Simulation summary

## orthorhombic Ca<sub>2</sub>Ir<sub>5</sub>Ga<sub>4</sub> [Fmmm, No. 69]
DFT (r2SCAN) results
formation energy: -0.5 eV per atom

## orthorhombic La<sub>3</sub>P [Pnma, No. 62]
r²SCAN+rVV10 results
formation energy: -0.9 eV per atom

## MgZrAg [P4/nmm]
DFT (r2SCAN) results
formation energy: -0.1 eV per atom

## triclinic C<sub>30</sub>H<sub>20</sub>Cl<sub>2</sub> [P-1, No. 2]
r²SCAN+rVV10 results
formation energy: 0.0 eV per atom

## monoclinic Fe<sub>2</sub>P<sub>3</sub>Se [Pm, No. 6]
DFT (r2SCAN) results
formation energy: -0.3 eV per atom

## orthorhombic Ca<sub>2</sub>ZnO<sub>3</sub> [Immm, No. 71]
DFT (r2SCAN) results
formation energy: -2.6 eV per atom

## tetragonal Y<sub>2</sub>Zn<sub>7</sub>In [P-4m2, No. 115]
DFT (r2SCAN) results
formation energy: -0.4 eV per atom

## Sr2EuCu2GaO7 [Ima2]
r²SCAN+U results
formation energy: -2.3 eV per atom